First-principles data

Within r2SCAN, the point defect In(Ge) in Fe3GeSn2 (P6/mmm, No. 191) (1 of 6 replaced) (remark: not the ground state) is found to have a substitution energy of -0.07 eV. Within PET-OMat-S (machine-learned potential), Sb substituting for Ge in chalcopyrite CdGeAs2 (I-42d) (1 in 10) is found to have a substitution energy of 0.69 eV. The point defect Hg(Zn) (site 2 of 6) in CdS7Zn6 (R3m, No. 160) (1 of 18 replaced) was studied in SG4, where its substitution energy equals 1.31 eV. Within PBEsol, the point defect N(C) in CSY2 (P6_3/mmc, No. 194) (1 of 8 replaced) is found to have a substitution energy of -3.00 eV. Within PBEsol, B substituting for Ga (site 2 of 4) in InGa4AlP6 (Pmm2) (1 in 8) is found to have a substitution energy of 1.11 eV. Within SCAN+rVV10, the point defect N(C) in CaC2-type yttrium dicarbide (1 of 16 replaced) (remark: doubtful: it includes the strain energy of another functional's geometry) is found to have a substitution energy of -1.20 eV. Within PBEsol, the point defect Si(Ni) in Cu3Au-type Ni3Pt (1 of 24 replaced) is found to have a substitution energy of -1.74 eV. Within LDA, the point defect Ga(Cd) (site 2 of 5) in Cd5S3Te3Zn (Cm, No. 8) (1 of 15 replaced) (remark: doubtful) is found to have a substitution energy of 0.72 eV.